[DD-RSH-CAM] 3C-SiC, yttrium replacing silicon (YSi): distance from the Y atom to its nearest neighbour, C (charge +1) = 2.21 Å, displacement of the Y atom from the lattice site (charge +1) = 0.19 Å, distance from the Y atom to its nearest neighbour, C (charge 0) = 2.20 Å, displacement of the Y atom from the lattice site (charge 0) = 0.17 Å, distance from the Y atom to its nearest neighbour, C (charge -1) = 2.20 Å, displacement of the Y atom from the lattice site (charge -1) = 0.01 Å